DFT results

Si(100)-(2×1) surface with two H per dimer (one on each atom) versus an amorphous SiO2 surface with 4.1 OH sites per nm², initial uptake of dichlorobis(cyclopentadienyl)hafnium with no inhibitor, P_prec = 10 Pa; transition-state theory on rev-vdW-DF2//r²SCAN+rVV10 (no better than guessing on published processes) (remark: this method missed its lab check on sticking probabilities; first steps on ideal surfaces, not a film's selectivity; one patch of a glass that a learned potential made; the limits are for a further step that takes 1 s or no time; the reference surface relaxed to a lower form; the slab has a lower form; this approach missed its lab check on selectivity; uptake on SiO2 may be too low); lower limit of log₁₀[r_uptake(H-terminated Si)/r_uptake(SiO2)] at 150 °C: -19.9; lower limit of log₁₀[r_uptake(H-terminated Si)/r_uptake(SiO2)] at 250 °C: -15.8; lower limit of log₁₀[r_uptake(H-terminated Si)/r_uptake(SiO2)] at 350 °C: -13.0; upper bound on log10 of the ratio of the uptake rate on H-terminated Si to that on SiO2 at 150 °C: -11.2; upper bound on log10 of the ratio of the uptake rate on H-terminated Si to that on SiO2 at 250 °C: -8.7; upper bound on log10 of the ratio of the uptake rate on H-terminated Si to that on SiO2 at 350 °C: -7.0